Simulation summary

Within HISS, a Si dangling bond (backed by two Ge and one O) near the interface of HfO2/SiO2 on Si0.75Ge0.25(001) strained to Si (0.4 Å into the Si0.75Ge0.25 from interface 4, the lower (001) face of Si0.75Ge0.25 against SiO2, total charge 0, reaction: Si-H + H2S → Si-SH + H2) (remark: one path at one site in one model; not checked against measurements) is found to have a relative energy of the initial configuration (zero: neutral passivated defect alone + gaseous H$_2$S) of -0.35 eV.